Simulation summary

When an H atom (neighbours Zn at 1.69 Å (which has 4 O), In at 1.91 Å (5 O); nearest O at 2.48 and 2.49 Å) at interstitial H (charge -1; as H on metal; nearest metals Zn at 1.7 Å, In at 1.9 Å, In at 2.6 Å, Zn at 2.7 Å and In at 3.0 Å) in amorphous In-Ga-Zn oxide (In:Ga:Zn = 2:1:1) is calculated with HSE06 on r²SCAN geometries (remark: such values missed their lab check, which had only other elements; a learned potential made the glass; usually not the lowest form at this charge), the ²H quadrupolar coupling constant (C_Q) is 0.044 MHz and the asymmetry η_Q of the quadrupole coupling tensor is 0.52. When an H atom (neighbours In at 1.85 Å (which has 5 O), In at 1.97 Å (5 O); nearest O at 2.46 and 2.50 Å) at an O vacancy holding one H (charge -1; as H on metal; the missing O was bonded to 4 In; nearest metals Ga at 1.7 Å, In at 1.7 Å, In at 1.8 Å, In at 3.2 Å and Zn at 3.6 Å) in amorphous 4:1:1 indium-gallium-zinc oxide is calculated with HSE06 on r²SCAN geometries (remark: such values missed their lab check, which had only other elements; a learned potential made the glass; it may ionize in a larger cell; metals trap two of the electrons, and in HSE06 such forms are almost never as stable as charge +1), the ²H quadrupolar coupling constant (C_Q) is 0.063 MHz and the asymmetry η_Q of the quadrupole coupling tensor is 0.06. We ran HSE06 on r²SCAN geometries on an H atom (neighbours Zn at 1.64 Å (which has 4 O), Zn at 1.77 Å (3 O); nearest O at 2.57 and 2.67 Å) at an O vacancy holding one H (charge -1; as H on metal; the missing O was bonded to 1 In, 1 Ga and 2 Zn; nearest metals Zn at 1.9 Å, Zn at 2.1 Å, In at 2.7 Å, Ga at 2.7 Å and Zn at 3.1 Å) in amorphous-phase InGaZnO₄ (remark: such values missed their lab check, which had only other elements; a learned potential made the glass; metals trap two of the electrons, and in HSE06 such forms are almost never as stable as charge +1) and found that its ²H quadrupolar coupling constant (C_Q) is 0.063 MHz and its asymmetry η_Q of the quadrupole coupling tensor is 0.23. When an H atom (neighbours Zn at 1.65 Å (which has 4 O), Zn at 1.68 Å (3 O); nearest O at 2.53 and 2.75 Å) at an O vacancy holding one H (charge -1; as H on metal; the missing O was bonded to 4 Zn; nearest metals Zn at 1.3 Å, Zn at 1.7 Å, Zn at 1.7 Å, Zn at 2.8 Å and In at 3.3 Å) in amorphous In-Zn oxide (In:Zn = 1:3) is calculated with HSE06 on r²SCAN geometries (remark: such values missed their lab check, which had only other elements; a learned potential made the glass; it may ionize in a larger cell; metals trap two of the electrons, and in HSE06 such forms are almost never as stable as charge +1; includes a lasting rearrangement of the glass), the ²H quadrupolar coupling constant (C_Q) is 0.066 MHz and the asymmetry η_Q of the quadrupole coupling tensor is 0.43. When an H atom (neighbours In at 1.83 Å (which has 5 O); nearest O at 2.53 and 2.68 Å) at interstitial H (charge -1; as H on metal; nearest metals In at 1.8 Å, Ga at 2.3 Å, Ga at 2.9 Å, In at 3.0 Å and Ga at 3.2 Å) in amorphous indium-gallium oxide (1:1 In:Ga) is calculated with HSE06 on r²SCAN geometries (remark: such values missed their lab check, which had only other elements; a learned potential made the glass; usually not the lowest form at this charge), the ²H quadrupolar coupling constant (C_Q) is 0.043 MHz and the asymmetry η_Q of the quadrupole coupling tensor is 0.17. We ran LAK on r²SCAN geometries on an H atom (neighbours In at 1.76 Å (which has 3 O), In at 2.29 Å (5 O); nearest O at 2.50 and 3.04 Å) at an O vacancy holding two H (charge +2; as one H on metal and a hydroxyl; the missing O was bonded to 2 In and 1 Ga; nearest metals In at 2.1 Å, In at 2.4 Å, Ga at 2.4 Å, Ga at 3.2 Å and Zn at 3.5 Å) in amorphous In-Ga-Zn oxide (In:Ga:Zn = 3:1:2) (remark: such values missed their lab check, which had only other elements; a learned potential made the glass) and found that its ²H quadrupolar coupling constant (C_Q) is 0.065 MHz and its asymmetry η_Q of the quadrupole coupling tensor is 0.10. When an H atom (neighbours Ga at 1.55 Å (which has 3 O); nearest O at 2.64 and 2.72 Å) at interstitial H (charge -1; as H on metal; nearest metals Ga at 1.6 Å, Ga at 2.9 Å, Ga at 3.1 Å, In at 3.2 Å and In at 3.2 Å) in amorphous In-Ga-Zn oxide (In:Ga:Zn = 1:4:1) is calculated with HSE06 on r²SCAN geometries (remark: such values missed their lab check, which had only other elements; a learned potential made the glass; usually not the lowest form at this charge; includes a lasting rearrangement of the glass), the ²H quadrupolar coupling constant (C_Q) is 0.078 MHz and the asymmetry η_Q of the quadrupole coupling tensor is 0.02. When an H atom (neighbours Ga at 1.57 Å (which has 3 O); nearest O at 2.65 and 2.81 Å; H at 1.70 Å) at an O vacancy holding two H (charge +2; as one H on metal and a hydroxyl; the missing O was bonded to 1 In, 1 Ga and 1 Zn; nearest metals Ga at 2.1 Å, Zn at 2.5 Å, In at 2.7 Å, Zn at 3.3 Å and Ga at 3.5 Å) in amorphous In-Ga-Zn oxide (In:Ga:Zn = 1:3:6) is calculated with r²SCAN (remark: such values missed their lab check, which had only other elements; a learned potential made the glass), the ²H quadrupolar coupling constant (C_Q) is 0.069 MHz and the asymmetry η_Q of the quadrupole coupling tensor is 0.18. We ran LAK on r²SCAN geometries on an H atom (of a hydroxyl; nearest O at 0.974 and 2.07 Å; its O has Zn at 2.01 Å (which has 4 O), Zn at 2.09 Å (5 O), In at 2.21 Å (6 O)) at interstitial H (charge +1; as a hydroxyl; nearest metals Zn at 2.3 Å, Zn at 2.5 Å, Zn at 2.5 Å, In at 2.6 Å and Ga at 2.7 Å) in amorphous 1:1:4 indium-gallium-zinc oxide (remark: such values missed their lab check, which had only other elements; a learned potential made the glass) and found that its ²H quadrupolar coupling constant (C_Q) is 0.270 MHz and its asymmetry η_Q of the quadrupole coupling tensor is 0.02. When an H atom (of a hydroxyl; nearest O at 0.969 and 2.30 Å; its O has Ga at 2.05 Å (which has 5 O), In at 2.15 Å (3 O)) at interstitial H (charge -1; as a hydroxyl; nearest metals Ga at 2.4 Å, In at 2.5 Å, Ga at 3.0 Å, In at 3.3 Å and Ga at 3.3 Å) in amorphous 1:2:1 indium-gallium-zinc oxide is calculated with r²SCAN (remark: such values missed their lab check, which had only other elements; a learned potential made the glass; metals trap two of the electrons, and in HSE06 such forms are almost never as stable as charge +1; includes a lasting rearrangement of the glass), the ²H quadrupolar coupling constant (C_Q) is 0.292 MHz and the asymmetry η_Q of the quadrupole coupling tensor is 0.06. We ran LAK on r²SCAN geometries on an H atom (neighbours In at 1.79 Å (which has 5 O), In at 2.13 Å (3 O), In at 2.30 Å (6 O); nearest O at 2.56 and 2.64 Å) at an O vacancy holding one H (charge -1; as H on metal; the missing O was bonded to 3 In; nearest metals In at 1.7 Å, In at 2.1 Å, In at 2.3 Å, Ga at 3.0 Å and Zn at 3.1 Å) in amorphous 4:2:3 indium-gallium-zinc oxide (remark: such values missed their lab check, which had only other elements; a learned potential made the glass; it may ionize in a larger cell; metals trap two of the electrons, and in HSE06 such forms are almost never as stable as charge +1) and found that its ²H quadrupolar coupling constant (C_Q) is 0.058 MHz and its asymmetry η_Q of the quadrupole coupling tensor is 0.34. When an H atom (of a hydroxyl; nearest O at 0.979 and 2.26 Å; its O has In at 2.27 Å (which has 6 O), In at 2.31 Å (5 O), In at 2.41 Å (5 O)) at interstitial H (charge -1; as a hydroxyl; nearest metals In at 2.6 Å, In at 2.7 Å, In at 2.7 Å, Zn at 2.9 Å and Zn at 3.1 Å) in amorphous indium-zinc oxide (1:1 In:Zn) is calculated with LAK on r²SCAN geometries (remark: such values missed their lab check, which had only other elements; a learned potential made the glass; metals trap two of the electrons, and in HSE06 such forms are almost never as stable as charge +1; includes a lasting rearrangement of the glass), the ²H quadrupolar coupling constant (C_Q) is 0.263 MHz and the asymmetry η_Q of the quadrupole coupling tensor is 0.05.